Simulation summary

Q: What does PBE give for a (111) film of PtSn2 (about 11 Å thick, with Ru for the outermost Sn)?
A: The mean density of states in a window of roughly ±0.2 eV centred on EF is 0.911 states/eV per atom, the degree of spin polarisation around EF is -33.16 % and the max. atomic spin moment ms is 0.737 μ_B.

Q: What does PBE give for Hf5ZrN6 (space group P-6m2)?
A: The a-axis lattice constant is 3.162 Å and the unit cell dimension c is 16.38 Å.

Q: What does LDA (VWN) give for a slab model of the (100) surface of InAg (approximately 12 Å in thickness, {101}-oriented in the parent tetragonal frame, aluminum in place of the outermost indium) (remark: doubtful)?
A: The mean density of states in a window of roughly ±0.2 eV centred on EF is 0.380 states/eV per atom.

Q: What does LDA give for the ordered Al0.25Ga0.75As(010) surface (space group Cm) (4.0 Å thin film)?
A: The electron affinity χ is 3.99 eV.